With r2SCAN, we obtain for a Nb substitutional on Al (Nb_Al) in Al7BN8 in Cm, #8 (alloy with ordered site occupancy, 4b crystallographic site with 4 adjacent nitrogen atoms, 1.90 Å away on average) a Q_Bader(Nb), q = +2 of 2.39 e, a Q_Bader(Nb), q = +1 of 2.07 e and a Q_Bader(Nb), q = -2 of 0.88 e.
Calculations on a Nb substitutional on Al (Nb_Al) in ordered In0.75Al0.25As in P-43m, #215 (atomically ordered alloy) with r2SCAN+rVV10 yield a Q_Bader(Nb), q = +2 of 1.48 e, a Q_Bader(Nb), q = +1 of 1.39 e and a Q_Bader(Nb), q = 0 of 1.25 e.